DFT results

Crystal  Symmetry  Functional  Calculated bandgap energy [eV]
InVO4  I4_1/a, tetragonal  hybrid DFT (HSE06)  3.09